Simulation summary

Q: What does PET-OMat-S (machine-learned potential) give for Ti3TaCN3 (P4mm)?
A: The lowest zone-center optical phonon frequency (negative if imaginary) is 128.2 cm⁻¹.

Task: estimate the PET-OMat-S (machine-learned potential) result for intermetallic MgIr3 (Imm2) (remark: without LO-TO splitting).
Answer: top zone-centre optical mode 339 cm⁻¹

Task: estimate the r²SCAN+D3(BJ) result for copper titanium chloride (Cu2TiCl6) (R3) (remark: doubtful).
Answer: average electron effective mass 3.80 m_0

Q: What does r²SCAN+SOC give for intermetallic SrPdAu4 (P-6m2)?
A: The density of electronic states g(E) within roughly 0.2 eV on either side of the Fermi level is 0.264 states/eV per atom.

Task: estimate the r2SCAN result for vanadium niobium silicide (V2NbSi2) (P4/mbm) (fixed Ti2NbSi2 cell).
Answer: density of electronic states g(E) within roughly 0.2 eV on either side of the Fermi level 0.745 states/eV per atom

Task: estimate the BLYP+SOC result for LaPt2Ga (R-3m) (remark: doubtful: it includes the strain energy of another functional's geometry).
Answer: formation energy per atom -0.98 eV per atom

Q: What does SOGGA give for Ti3TaNb2Mn3Ru3 (Cmm2)?
A: The formation energy per atom is -0.43 eV per atom.

Experimentally, Sr2SiO4 (phase not stated) has a refractive index of 1.727 (at 589 nm, least principal value).
Task: estimate the PBEsol result for Sr2SiO4 (I4/mmm).
Answer: lowest zone-center optical phonon frequency (negative if imaginary) 145.3 cm⁻¹, ε∞ (isotropic average) 3.846, long-wavelength index of refraction (isotropic average) 1.961 and birefringence (ne − no) -0.011

Q: What does HSE06 give for strontium lanthanum silver fluoride (Sr2LaAgF8) (I4/mmm)?
A: The calculated min. direct gap is 5.572 eV.

Task: estimate the mBJ result for CdNaPSe4 (I-4).
Answer: harmonic average of the effective mass of holes over crystal directions 1.786 m_0

Task: estimate the r2SCAN result for calcium tin germanide (CaSn2Ge2) (C2/m).
Answer: average volume per atom 26.4 Å³ per atom

Q: What does r2SCAN give for palladium copper antimonide (PdCu4Sb) (F-43m) (pressure: 12 GPa)?
A: The a-axis length is 6.752 angstrom, the crystal density is 10.41 g/cc, the nearest-neighbor distance averaged over all atoms is 2.519 angstrom, the shortest Cu–X distance (X in the first shell) is 2.379 angstrom, the longest Cu–neighbour distance in the first coordination sphere is 2.395 angstrom and the volumetric change is -6.968 %.

Q: What does PBEsol give for Mo3W (Pm-3n)?
A: The density of electronic states g(E) within roughly 0.4 eV on either side of the Fermi level is 0.629 states/eV per atom and the maximum zone-centre phonon frequency ω_max of the modelled cell is 277.0 cm⁻¹.

Task: estimate the HSE06 result for Al6NP4As (P3m1).
Answer: calculated E_gap 0.99 eV

Q: What does HSE06 give for Li2InCl3 (P-4m2) (at 4 GPa)?
A: The calculated min. direct gap is 3.955 eV.

Task: estimate the PBEsol result for intermetallic Be4ZrTi (Immm).
Answer: bulk modulus 124 GPa